Simulation summary

ReW2O9 (P-3m1) (+1.6% (0001) biaxial strain) was studied in PBEsol, where its strain along the (0001) plane normal equals -1.922 %.
Sb2S3 (R-3m) (-0.5% (0001) biaxial strain) was studied in PBE+D3(BJ), where its strain along the (0001) plane normal equals 0.505 %.
ordered W0.75Mo0.25S2 (P-6m2) (+0.75% (0001) biaxial strain) was studied in PBE+D3(BJ), where its strain along the (0001) plane normal equals -0.241 %.
Within LDA, AlGaAsSb (P3m1) (+2% (0001) biaxial strain) is found to have a strain along the (0001) plane normal of -0.840 %.
CuCo2 (P-3m1) (-1% (0001) biaxial strain) was studied in PBEsol, where its strain along the (0001) plane normal equals 0.578 %.
Within PBEsol, calcite-type VBO3 (+1.2% (0001) biaxial strain) is found to have a strain along the (0001) plane normal of -1.352 %.
ordered MoSe0.25Te1.75 (P3m1) (+1.5% (0001) biaxial strain) was studied in rev-vdW-DF2, where its strain along the (0001) plane normal equals -0.761 %.
Within rev-vdW-DF2, GeY2Sb2Te7 (P3m1) (+3% (0001) biaxial strain) is found to have a strain along the (0001) plane normal of -2.442 %.
Within PBEsol, ordered Zr0.5Ti0.5N (P-6m2) (-1.5% (0001) biaxial strain) is found to have a strain along the (0001) plane normal of 0.751 %.
Within PBE, ordered Sn0.2Ge0.4Si0.4 (R3m) (-2.4% (0001) biaxial strain) is found to have a strain along the (0001) plane normal of 1.581 %.
Within LDA, Ag2SiTeO6 (R3) (+1.2% biaxial strain in the (0001) plane) is found to have a strain along the (0001) plane normal of -1.230 %.
VNb3Ti2N6 (P3m1) (+1% (0001) biaxial strain) was studied in PBEsol, where its strain along the (0001) plane normal equals -1.001 %.
Within PBE+D3(BJ), 3R-NbSe2 (R3m) (-1.5% (0001) biaxial strain) is found to have a strain along the (0001) plane normal of 0.540 %.
CuK5Se3 (P-62m) (-0.75% (0001) biaxial strain) was studied in PBEsol, where its strain along the (0001) plane normal equals 0.040 %.
Within PBE, HgTlPt2Mg2Si2 (P3m1) (+0.8% (0001) biaxial strain) is found to have a strain along the (0001) plane normal of -0.611 %.
ordered In0.5Ga0.5N (R3m) (+2.25% (0001) biaxial strain) was studied in PBEsol, where its strain along the (0001) plane normal equals -1.202 %.
Within r2SCAN, ordered Si0.5Ge0.25Sn0.25 (P3m1) (-1.5% (0001) biaxial strain) is found to have a strain along the (0001) plane normal of 0.944 %.
Within PBEsol, In2CS (R3m) (-2% (0001) biaxial strain) is found to have a strain along the (0001) plane normal of 1.067 %.
Within PBEsol, Y2SSe2 (P-6m2) (+2% biaxial strain in the (0001) plane) is found to have a strain along the (0001) plane normal of -0.335 %.
Within PBE+D3(BJ), BiSb3Te6 (R3m) (-4.5% biaxial strain in the (0001) plane) is found to have a strain along the (0001) plane normal of 4.608 %.
Within PBE, RuCo2NiSi8 (R3m) (+2.25% biaxial strain in the (0001) plane) is found to have a strain along the (0001) plane normal of -1.887 %.
Within LDA, MnCd4S5 (R3m) (-1% (0001) biaxial strain) is found to have a strain along the (0001) plane normal of 0.999 %.
Within PBE+D3(BJ), WNbS2Se2 (P-6m2) (+3% (0001) biaxial strain) is found to have a strain along the (0001) plane normal of -0.925 %.
Within PBE, Al4Ni2CoRu (R-3m) (-1.6% (0001) biaxial strain) is found to have a strain along the (0001) plane normal of 0.956 %.
ordered CdS0.5Se0.5 (P3m1) (-3.6% (0001) biaxial strain) was studied in PBE, where its strain along the (0001) plane normal equals 3.079 %.
Within PBE, ZnCdHfGeO6 (R3) (+1.5% biaxial strain in the (0001) plane) is found to have a strain along the (0001) plane normal of -1.449 %.
Within rev-vdW-DF2, V2SnPtSe8 (P3m1) (+2% (0001) biaxial strain) is found to have a strain along the (0001) plane normal of -2.253 %.
Al2BiLaO6 (R32) (-4.5% (0001) biaxial strain) was studied in PBE, where its strain along the (0001) plane normal equals 2.467 %.
Within PBEsol, NbYBe2Si2 (P-3m1) (-1% (0001) biaxial strain) is found to have a strain along the (0001) plane normal of 0.678 %.
Within PBE, ordered CoSi0.25Ge0.75 (R3) (+3% (0001) biaxial strain) is found to have a strain along the (0001) plane normal of -1.768 %.
SnHfS2Te2 (P3m1) (-0.5% (0001) biaxial strain) was studied in PBE+D3(BJ), where its strain along the (0001) plane normal equals 0.379 %.
Within r2SCAN, Hf6O (P-31c) (+2% (0001) biaxial strain) is found to have a strain along the (0001) plane normal of -1.123 %.